DFT (PBEsol) predicts that F migration along a Σ3 [1-10](112) symmetric tilt boundary of bcc-W (remark: the same calculation in r2SCAN missed its lab check) has an Em of interstitial F along [1-10] of 1.03 eV and an Em of interstitial F along [11-1] of 0.94 eV.